(101)-oriented alpha-cristobalite SiO$_2$ with 4.9 Q3 Si-OH surface sites per nm², band of the rock of CH3 bonded to Si (mixed with the antisymmetric Si-C stretch of CH3 bonded to Si; the 2nd highest in wavenumber of 3 such; 2 modes per cell) at the reacting site before the step O-SiMe3* + AlCl3 → O-AlCl2* + SiMe3Cl (earlier: SiMe3(NMe2) binds at O-H and loses NMe2 as HNMe2), cell area 1.6 nm² by DFT-PBEsol (remark: not checked against measurements; rough, from few k-points) => infrared intensity (per cell, summed over both in-plane directions) 71 km/mol